Calculated properties

Crystal  Space group  System  Method  Result
Y-Cu-Al compound YCu4Al8  I4/mmm, no. 139  -1.5% uniaxial deformation along [110]  DFT (PBE)  DOS near EF (about ±0.4 eV) 0.276 states/eV per atom; E_strain 1.859 meV/atom; uniaxial tensile stress (negative in compression) -2.563 GPa
hexagonal close-packed rhenium  -  +1.5% biaxial (0001) strain at constant perpendicular cell length  DFT-LDA  DOS near EF (about ±0.2 eV) 0.837 states/eV per atom; E_strain 17.29 meV/atom; direction-averaged in-plane stress σip (positive for tension) 13.27 GPa
calcium chloride  -  2D slab  revPBE  calculated electronic band gap 5.9 eV
CdZnSeTe  Pmm2, no. 25  biaxially strained by -0.8% in the (100) plane  DFT (PBE)  largest Zn–ligand distance in the first coordination shell 2.650 Å; perpendicular strain ε⊥ along the (100) normal 0.676 %